Computed values

r²SCAN+rVV10 run on Hf0.5Zr0.5O2 in the tetragonal P42/nmc structure with Ca replacing 3.12% of the cations, charge-balanced by vacancies on 1.56% of the O sites, clamped to the polar phase's (111) plane at +1% biaxial strain, in its own lowest orientation, one quasi-random Zr16Hf15CaO63 cell finished: average Bader charge per Ca atom = 1.58 e, average Bader charge per Hf atom = 2.73 e, average Bader charge per Zr atom = 2.70 e, average Bader charge per O atom = -1.36 e
r²SCAN+rVV10 run on ZrO2 in the tetragonal P42/nmc structure with Ca replacing 3.12% of the cations, charge-balanced by vacancies on 1.56% of the O sites, clamped to the polar phase's (001) plane at -2% biaxial strain, in its own lowest orientation, one quasi-random Zr31CaO63 cell finished: average Bader charge per Ca atom = 1.57 e, average Bader charge per Zr atom = 2.69 e, average Bader charge per O atom = -1.35 e